Within r2SCAN, NiGaPb2O6 (R3) is found to have a calculated band gap of 0.00 eV. Cr₄CoGaS₈ (F-43m, No. 216) was studied in BEEF-vdW, where its largest single-site spin moment (m_max) equals 2.831 Bohr magnetons. NiAgCu₂Al₆ (P3m1, No. 156) was studied in HSE06, where its calculated band gap equals 0.00 eV. Within MS-B86bl, Sr₂Pd₃CuBi₄ (P-4m2, No. 115) is found to have a density of states within about 0.2 eV of the Fermi energy of 0.432 states/eV per atom. ZrPo (P6₃/mmc, No. 194) was studied in PBEsol+SOC (remark: doubtful: it includes the strain energy of another functional's geometry), where its enthalpy of formation equals -0.18 eV atom⁻¹. Cl₃F (Cmc2₁, No. 36) was studied in rev-vdW-DF2 (remark: doubtful), where its conduction-band effective mass equals 1.06 m_e. Within r2SCAN, Zr3TiNb2Ge4 (Amm2) is found to have an atomic volume of 18.0 Å³/atom. Y₂SnC (P6₃/mmc, No. 194) was studied in HISS, where its calculated band gap equals 0.00 eV. BaSc2B2O7 (Cmcm) was studied in SevenNet-l3i5 (machine-learned potential), where its atomic volume equals 14.0 Å³/atom. Within PBEsol, Mn₂GaS₄ (Fd-3m, No. 227) (remark: not the ground state) is found to have a net magnetization of 1.10 Bohr magnetons per atom. In₂B₄PSb₅ (P3m1, No. 156) was studied in r2SCAN, where its density of states within about 0.4 eV of the Fermi energy equals 0.280 states/eV per atom. Within vdW-DF-C09, ZnSnCl₆ (P3, No. 143) is found to have a calculated band gap of 1.42 eV. Within r2SCAN, Co₆NiPd (Pm, No. 6) (ordering with Pm symmetry, 56% of pairs unlike) is found to have an enthalpy of formation of 0.02 eV atom⁻¹. WCu₂Al (P4/mmm, No. 123) was studied in HSE06, where its elastic stiffness coefficient c13 equals 150.6 GPa, its elastic stiffness coefficient c33 equals 201.4 GPa, its elastic stiffness coefficient c44 equals 154.4 GPa, its Poisson's ratio (Hill) equals 0.284, its vL (polycrystal) equals 5.366 km/s and its isotropic aggregate VS equals 2.949 km/s. Within PBEsol, Y₂PtZn (P4/mmm, No. 123) is found to have an atomic volume of 21.2 Å³/atom. Sr₂AgO₂Br (R-3m, No. 166) was studied in SCAN, where its enthalpy of formation equals -2.26 eV atom⁻¹. cubic Laves phase lanthanum dialuminide was studied in PBEsol, where its density of states within about 0.2 eV of the Fermi energy equals 0.642 states/eV per atom. Within r2SCAN+D3(BJ)-ATM, Ga₆AlAsSb₆ (Imm2, No. 44) is found to have a direction-averaged hole mass mh (harmonic mean) of 0.100 m_e. Within PET-MAD-S 1.6 (machine-learned potential), Cd₂Hg₂Se₃Te (P3m1, No. 156) is found to have a bulk modulus B0 of 44 GPa. Ti₂VAu (P4/mmm, No. 123) was studied in TPSS, where its density of states within about 0.2 eV of the Fermi energy equals 1.079 states/eV per atom and its average band velocity magnitude at EF equals 3.039 10⁵ m/s. Within LDA, C₃H₆S (P2₁/c, No. 14) is found to have a calculated Eg^dir of 1.704 eV. Al4N2PSb (R3m) was studied in rev-vdW-DF2, where its density of states within about 0.2 eV of the Fermi energy equals 0.186 states/eV per atom. Within PBEsol, TiCo₂ (Cmmm, No. 65) is found to have a net magnetization of 0.09 Bohr magnetons per atom. TiSHBr (R3m, No. 160) was studied in rVV10 (remark: without LO-TO splitting), where its highest-frequency Γ mode without LO–TO splitting equals 1101 cm-1.